diamond cubic Si in Fd-3m, Ge on Si's site next to interstitial C, charge +1, spin 1/2, about Cs symmetry, nucleus: Si with 4 Si at 2.34 to 2.36 Å, 3.28 Å from the atom with the most spin, mean of 2 alike by DD-PBE0 on HSE06 geometries (remark: sensitive to the k-mesh; rough, as it's sensitive to the k-mesh; the isotropic part lacks core polarization) → isotropic hyperfine interaction with the ²⁹Si nucleus -22.7 MHz, ²⁹Si anisotropic hyperfine parameter b (with A∥ = a + 2b) -5.02 MHz